First-principles data

Formula, Symmetry, Method, Result
TaO2, P2_1/c, r2SCAN, E_hull (compound itself excluded from the hull) 80 meV per atom; cohesive energy E_c 7.32 eV/atom
OsKCs2O6, Fmm2, r2SCAN, saturation magnetic polarisation J_s 0.00 T